Simulation summary

low-density a-InGaZnO4 model with ρ = 4.75 g·cm⁻³, O atom (neighbours In at 2.09 Å (which has 5 O), In at 2.14 Å (5 O), In at 2.22 Å (5 O), In at 2.32 Å (5 O); 2.66 Å from the defect) at an O vacancy (charge +2; the missing O was bonded to 3 In; nearest metals In at 2.3 Å, In at 2.5 Å, In at 2.7 Å, Ga at 3.2 Å and Ga at 3.6 Å), broadening width 1 eV, energies corrected to reproduce the experimental peak in ZnO; r²SCAN with a full core hole (remark: such values missed their lab check; a learned potential made the glass); onset of the O K-edge absorption (where the cross-section reaches 0.25 Mb): 531.46 eV; centroid of the O K-edge absorption (over 528 to 548 eV): 538.25 eV; peak energy of the O K-edge absorption (1st of 2 peaks): 532.6 eV; peak energy of the O K-edge absorption (2nd of 2 peaks): 538.7 eV